Simulation summary

An O atom (neighbours Ga at 1.90 Å (which has 4 O), Zn at 1.97 Å (4 O), In at 2.16 Å (5 O), In at 2.42 Å (5 O)) in a-InGaZnO4 at a low density of 4.75 g/cm³ (undefected host, quenched structure no. 5, broadening width 1 eV, energies corrected to reproduce the experimental peak in ZnO) was studied in LAK with a full core hole on r²SCAN geometries (remark: not checked against measurements; a learned potential made the glass), where its O K-edge XANES peak height (absolute cross section, peak 1 of 3) equals 0.93 Mb, its O K-edge XANES peak height (absolute cross section, 2nd of 3 peaks) equals 0.82 Mb and its oxygen K-edge X-ray absorption cross section at peak 3 of 3 equals 0.64 Mb.
Within r²SCAN with half a core hole, an O atom (neighbours Zn at 1.99 Å (which has 4 O), Zn at 1.99 Å (4 O), In at 2.16 Å (5 O), In at 2.17 Å (6 O)) in a-InZnO (In:Zn = 1:1) (undefected host, quenched structure no. 6, broadening width 1 eV, energies corrected to reproduce the experimental peak in ZnO) (remark: not checked against measurements; a learned potential made the glass) is found to have an O K-edge XANES peak height (absolute cross section, peak 1 of 2) of 0.94 Mb and an O K-edge XANES peak height (absolute cross section, 2nd of 2 peaks) of 0.93 Mb.
An O atom (neighbours Zn at 1.86 Å (which has 3 O), Zn at 1.90 Å (4 O), Zn at 1.94 Å (4 O); 3.28 Å from the defect) at an O vacancy (charge 0; the missing O was bonded to 1 In and 3 Zn; nearest metals In at 1.3 Å, Zn at 1.7 Å, Zn at 2.4 Å, Zn at 2.6 Å and Zn at 3.5 Å) in a-InZnO (In:Zn = 1:2) (broadening of 1 eV, energy axis shifted so the ZnO peak matches experiment) was studied in r²SCAN with half a core hole (remark: not checked against measurements; a learned potential made the glass), where its O K-edge XANES peak height (absolute cross section, peak 1 of 2) equals 0.42 Mb and its O K-edge XANES peak height (absolute cross section, 2nd of 2 peaks) equals 1.27 Mb.
An O atom (of a hydroxyl; neighbours Ga at 1.88 Å (which has 4 O), Zn at 2.00 Å (5 O); H at 0.966 Å; 0.97 Å from the defect) at interstitial H (charge +1; as a hydroxyl; nearest metals Ga at 2.4 Å, Zn at 2.4 Å, Ga at 3.0 Å, Zn at 3.1 Å and Zn at 3.5 Å) in a-GaZnO (Ga:Zn = 1:1) (broadening of 1 eV, energy axis shifted so the ZnO peak matches experiment) was studied in r²SCAN with half a core hole (remark: not checked against measurements; a learned potential made the glass), where its O K-edge XANES peak height (absolute cross section, peak 1 of 2) equals 1.67 Mb and its O K-edge XANES peak height (absolute cross section, 2nd of 2 peaks) equals 0.66 Mb.